Simulation summary

We ran rev-vdW-DF2 on r2SCAN+rVV10 geometries on one H2 molecule in a-C:H with a hydrogen content of 36 at.% (simulation cell C₉₆H₅₄) (at one cell's bottleneck, in a ring of 26 C atoms, centred 1.43 Å from the nearest atom of the undisturbed glass, closest contact H to H 1.68 Å) (remark: the same calculation in r2SCAN+rVV10 missed its lab check on average over such films; the glass is a bond-switching model) and found that its gas permeation barrier, taken as the maximum insertion energy along the easiest path through the glass with respect to the free gas is 0.81 eV and its ETS − E_min for diffusion (TS: highest point of the easiest path through the glass, min: lowest-energy site) is 0.97 eV.
When one CO molecule in SiO₂ glass is calculated with rev-vdW-DF2 on r2SCAN+rVV10 geometries (remark: not checked against measurements; a learned potential made the glass), the overall permeation barrier along the optimal minimum-energy path (MEP) through the glass, referenced to the isolated gas species (5-cell median) is 0.83 eV and the median diffusion activation energy ED (5 cells, maximum along the most favourable pathway through the glass, measured from the most stable site) is 1.08 eV.
When one N2 molecule in Si₄O₅N₂ glass (at one cell's bottleneck, in a ring of 6 Si, 3 N and 3 O atoms, centred 1.89 Å from the nearest atom of the undisturbed glass, closest contact N to O 2.50 Å) is calculated with PBE0-D3(BJ) on r2SCAN+rVV10 geometries (remark: not checked against measurements; a learned potential made the glass), the gas permeation barrier, taken as the maximum insertion energy along the easiest path through the glass with respect to the free gas is 1.47 eV and the ETS − E_min for diffusion (TS: highest point of the easiest path through the glass, min: lowest-energy site) is 1.76 eV.
We ran rev-vdW-DF2 on r2SCAN+rVV10 geometries on one Kr atom in amorphous hydrogenated silicon carbide (a-SiC:H) containing 42 at.% hydrogen (Si₄₀C₄₄H₆₀ model) (at one cell's bottleneck, centred 1.53 Å from the nearest atom of the undisturbed glass, closest contact Kr to H 2.46 Å) (remark: not checked against measurements; the glass is a bond-switching model) and found that its gas permeation barrier, taken as the maximum insertion energy along the easiest path through the glass with respect to the free gas is 1.69 eV and its ETS − E_min for diffusion (TS: highest point of the easiest path through the glass, min: lowest-energy site) is 1.73 eV.